| compound | space group | case | theory | remark | WF [eV] |
|---|---|---|---|---|---|
| Zr3Te | - | thin (110)-oriented layer, about 10 Å thick, with sulfur in place of the outermost tellurium | HISS | - | 3.49 |
| GaNiV | No. 187 | (11-20) face, 8.1 Å thick film | HSE03 | - | 4.67 |
| Al4Ni2PtCo | No. 99 | (1 1 0) face, 8.1 Å thick film | r2SCAN | - | 4.88 |
| Sr5Si4 | No. 12 | (0 1 0) face, 7.2 Å thick film | HISS | - | 3.21 |
| RuY2Ca | - | thin (110)-oriented layer, thickness t ≈ 10 Å (ordered-cell indices), Sr substitution at the outermost Ca sites | vdW-DF3-opt1 | - | 3.09 |
| Ni3Ga2Al | P-3m1 | (11-20) surface, 8.1 Å film | HSE06 | - | 4.83 |
| SnGaAg2Ba | No. 129 | (1 0 0) face, 11.8 Å thick film | vdW-DF3-opt2 | - | 3.77 |
| CrV8 | No. 139 | (1 0 0) face, 13.3 Å thick film | r2SCAN | - | 3.78 |
| In4ZnBa | No. 63 | (1 1 0) face, 4.5 Å thick film | PBEsol | - | 3.43 |
| SnGeSe2 | - | neutral Ge vacancy (site 1 of 2) in a sheet, 32-atom cell | r2SCAN | doubtful | 4.79 |
| Mo3Ti | No. 225 | (1 1 0) face, 4.4 Å thick film | r2SCAN+SOC | - | 4.51 |
| TiPo | No. 194 | (10-10) face, 12.9 Å thick film | r2SCAN | - | 3.92 |
| Pd5ZrCa4 | - | thin (110)-oriented layer, roughly 10 Å in thickness, a {110} face of the cubic parent, outermost calcium substituted with cadmium | HISS | - | 3.98 |
| Ga4Pt2Y3 | No. 12 | (1 1 0) face, 7.9 Å thick film | PBEsol | - | 3.92 |
| CuNiSrSi | No. 160 | (11-20) face, 8.1 Å thick film | optPBE-vdW | - | 3.51 |
| TaTiC | No. 156 | (11-20) face, 4.6 Å thick film | r2SCAN | - | 3.59 |